Simulation summary

[ωB97M-V//ωB97X-D3(BJ)] gaseous SbH2(OEt), name: ethoxodihydridoantimony: Sb 5p component of the MO hosting the attached electron after geometry relaxation of the anion = 70 %, O 2p component of the MO hosting the attached electron after geometry relaxation of the anion = 14 %, H 1s component of the MO hosting the attached electron after geometry relaxation of the anion = 8 %, root-mean-square orbital radius r_rms of the excess electron (relaxed anion) = 2.1 Å
[dielectric-dependent range-separated hybrid r2SCAN] V_Mo in free-standing monolayer MoSi₂N₄ (remark: a further charge may be stable): most positive thermodynamically stable charge = 0.00 e, most negative thermodynamically stable charge = -2 e
[HSE06 ΔSCF] HfO2 on GaN(0001), mean line of the regular Ga atoms inside the GaN in a stack (remark: one small model of the interface): Ga 2p binding-energy shift from gaseous GaCl₃, with the solid referenced to the VBM of GaN and the gas to the vacuum level = -11.13 eV
[scalar-relativistic r2SCAN] an isolated pair of neutral Ar and Sr atoms, lowest electronic state found: HOMO energy at 1.2 Å = -3.15 eV, HOMO energy at 1.3 Å = -3.25 eV, HOMO energy at 1.4 Å = -3.26 eV, HOMO energy at 1.5 Å = -3.15 eV, HOMO energy at 1.6 Å = -3.10 eV, HOMO energy at 1.8 Å = -3.07 eV